DFT results

Within r2SCAN meta-GGA, Li<sub>2</sub>IrGa [F-43m, #216] is found to have a D(E<sub>F</sub>) of 0.27 per eV per atom.